SrZrNi4P4 (space group #12), neutral interstitial oxygen, 30-atom supercell, elemental reference states / r2SCAN meta-GGA / formation energy: -1.09 eV
Ti4C3N (space group R-3m), neutral N-on-C antisite (site 2 of 2), 32-atom cell, from the pure elements / DFT (PBEsol) (remark: doubtful: it includes the strain energy of another functional's geometry) / formation energy: -2.17 eV
MoP (space group #156), neutral phosphorus self-interstitial, P-rich limit, 36-atom supercell / r²SCAN+rVV10 / formation energy: 5.16 eV
CsCl-type CsBr, neutral cesium vacancy defect, Br-rich limit, 32-atom supercell / DFT (PBEsol) / formation energy: 0.64 eV
Ca3PI3 (space group #221), neutral phosphorus vacancy defect, 28-atom supercell, elemental reference states / DFT (PBE) / formation energy: 3.17 eV
Mo3ReS6Se2 (space group #8), neutral molybdenum vacancy defect (site 2 of 3), 24-atom supercell, elemental reference states / PBE+D3(BJ) (remark: doubtful: it relaxed to a cell whose proportions differ from the given one's by over 8%) / formation energy: 5.49 eV
Ga5PAs4 (space group #8), neutral gallium vacancy defect (site 2 of 5), 30-atom supercell, elemental reference states / r2SCAN meta-GGA (remark: doubtful) / formation energy: 3.60 eV
Ta3Nb2VN6 (space group #143), neutral nitrogen vacancy defect (next to 1 Nb, 3 Ta and 1 V), 36-atom supercell, elemental reference states / DFT (PBEsol) (remark: doubtful: it includes the strain energy of another functional's geometry) / formation energy: 4.05 eV
MgCu2 (space group #227), neutral copper vacancy defect, Mg-rich limit, 24-atom supercell / MACE-MPA-0 (machine-learned potential) / formation energy: 0.83 eV
MgZnO2 (space group #156), neutral zinc antisite on the magnesium site, referenced to the elemental phases, 36 atoms per supercell, biaxial ε∥ = -1.5% in (0001) / PET-OMat-S (machine-learned potential) / formation energy: 2.36 eV
MoGaAs (space group #42), neutral molybdenum antisite on the arsenic site, referenced to the elemental phases, 27 atoms per supercell, biaxial ε∥ = +0.8% in (110) / DFT (PBEsol) / formation energy: 2.48 eV
Ta2O5 (space group Cmmm), neutral O vacancy (site 2 of 3), 28-atom cell, Ta-rich / DFT (PBEsol) / formation energy: 1.91 eV
O3-KCrS2, neutral sulfur vacancy defect, 28-atom supercell, elemental reference states / SevenNet-0 (machine-learned potential) / formation energy: 1.99 eV
spinel CdGa2O4, neutral cadmium vacancy defect, 28-atom supercell, elemental reference states / DFT-LDA (remark: doubtful: it includes the strain energy of another functional's geometry) / formation energy: 6.13 eV
alpha-quartz GeO2 (space group #152), neutral interstitial copper, Ge-rich limit, 27-atom supercell / revPBE (remark: doubtful: it includes the strain energy of another functional's geometry) / formation energy: 2.60 eV
Sb2TeSe (space group #156), neutral selenium vacancy defect (site 3 of 3), 36-atom supercell, elemental reference states / MACE-MPA-0+D3(BJ) (machine-learned potential) / formation energy: 1.81 eV